Calculated properties

## Li2CdSnBr6 in R3, 119Sn Mössbauer effect
r²SCAN+rVV10 results
Sn Mössbauer shift δ (w.r.t. CaSnO3 or SnO2): 4.24 mm/s
ΔEQ(Sn): -0.11 mm/s
electric field gradient Vzz at Sn: 1.39 ×10²¹ V/m²
EFG asymmetry (Sn): 0.00

## Sr4SnS5 in I4, 119Sn Mössbauer spectrum
r²SCAN+rVV10 results
Sn Mössbauer shift δ (w.r.t. CaSnO3 or SnO2): 3.76 mm/s
ΔEQ(Sn): 1.36 mm/s
electric field gradient Vzz at Sn: -16.4 ×10²¹ V/m²
EFG asymmetry (Sn): 0.00

## Ca3SnBr8 in R-3m, 119Sn Mössbauer effect
r²SCAN+rVV10 results
Sn Mössbauer shift δ (w.r.t. CaSnO3 or SnO2): 4.26 mm/s
ΔEQ(Sn): -0.20 mm/s
electric field gradient Vzz at Sn: 2.44 ×10²¹ V/m²
EFG asymmetry (Sn): 0.00

## LaAuSnS in R-3m, 119Sn Mössbauer effect
r²SCAN+rVV10 results
Sn Mössbauer shift δ (w.r.t. CaSnO3 or SnO2): 2.16 mm/s
ΔEQ(Sn): -0.43 mm/s
electric field gradient Vzz at Sn: 5.17 ×10²¹ V/m²
EFG asymmetry (Sn): 0.00

## V6SnGe in Pm-3, 119Sn Mössbauer spectrum
r2SCAN results
Sn Mössbauer shift δ (w.r.t. CaSnO3 or SnO2): 1.45 mm/s
ΔEQ(Sn): 0.03 mm/s
electric field gradient Vzz at Sn: -0.38 ×10²¹ V/m²
EFG asymmetry (Sn): 0.51

## Mn2Co4Sn2C in I4/mmm, 119Sn Mössbauer spectrum
r2SCAN results
Sn Mössbauer shift δ (w.r.t. CaSnO3 or SnO2): 1.37 mm/s
ΔEQ(Sn): -0.43 mm/s
electric field gradient Vzz at Sn: 5.24 ×10²¹ V/m²
EFG asymmetry (Sn): 0.00

## Rh3Sn in I4/mmm, 119Sn Mössbauer effect
r2SCAN results
Sn Mössbauer shift δ (w.r.t. CaSnO3 or SnO2): 1.34 mm/s
ΔEQ(Sn): 0.16 mm/s
electric field gradient Vzz at Sn: -1.89 ×10²¹ V/m²
EFG asymmetry (Sn): 0.00

## Ni4GaSn in Pmc21, 119Sn Mössbauer spectrum
r2SCAN results
Sn Mössbauer shift δ (w.r.t. CaSnO3 or SnO2): 1.38 mm/s
ΔEQ(Sn): -0.56 mm/s
electric field gradient Vzz at Sn: 6.70 ×10²¹ V/m²
EFG asymmetry (Sn): 0.04

## In9Ga2Sn in P4/mmm, 119Sn Mössbauer spectrum
r2SCAN results
Sn Mössbauer shift δ (w.r.t. CaSnO3 or SnO2): 2.83 mm/s
ΔEQ(Sn): -0.48 mm/s
electric field gradient Vzz at Sn: 5.82 ×10²¹ V/m²
EFG asymmetry (Sn): 0.02

## CoAuSnSe3 in Cmcm, 119Sn Mössbauer effect
r2SCAN results
Sn Mössbauer shift δ (w.r.t. CaSnO3 or SnO2): 2.50 mm/s
ΔEQ(Sn): 1.11 mm/s
electric field gradient Vzz at Sn: -11.8 ×10²¹ V/m²
EFG asymmetry (Sn): 0.90

## Y3Rh2PdSn3 in P-62m, 119Sn Mössbauer effect
r2SCAN results
Sn Mössbauer shift δ (w.r.t. CaSnO3 or SnO2): 1.73 mm/s
ΔEQ(Sn): 1.15 mm/s
electric field gradient Vzz at Sn: -13.8 ×10²¹ V/m²
EFG asymmetry (Sn): 0.19

## Ca3SnBi4 in Pmn21, 119Sn Mössbauer spectrum
r²SCAN+rVV10 results
Sn Mössbauer shift δ (w.r.t. CaSnO3 or SnO2): 2.45 mm/s
ΔEQ(Sn): 0.89 mm/s
electric field gradient Vzz at Sn: -10.3 ×10²¹ V/m²
EFG asymmetry (Sn): 0.47